Computed values

orthorhombic mercuric oxide by hybrid DFT (HSE06) => theoretical minimum vertical gap between the valence and conduction bands 2.96 eV